First-principles data

Within PBE, GeZr₂O₆ (P-3m1) (in the unit cell of HfZr₂O₆) (remark: doubtful) is found to have an electron effective mass m* of 1.14 mₑ. Y₃CF₅ (P-62m) (under 2 GPa pressure) was studied in PBEsol, where its electron effective mass m* equals 0.50 mₑ.